Simulation summary

| Crystal | Method | Remark | Result |
|---|---|---|---|
| gas-phase reaction Hf(vinyl)(OMe)3 → Hf(OMe)3 + vinyl | a collision-limit estimate on CCSD(T)//PBE0-D3(BJ) | not checked against measurements | log10 of the upper limit to the high-pressure-limit rate constant (s⁻¹) at 200 °C -19.7; log10 of the upper limit to the high-pressure-limit rate constant (s⁻¹) at 300 °C -12.8; log10 of the upper limit to the high-pressure-limit rate constant (s⁻¹) at 400 °C -8.0 |
| gas-phase reaction WOCl4(PH3) → WOCl4 + PH3 | a collision-limit estimate on r2SCAN-D4//PBE0-D3(BJ) | not checked against measurements; at the collision or kT/h limit | log10 of the upper limit to the high-pressure-limit rate constant (s⁻¹) at 300 °C 13.1 |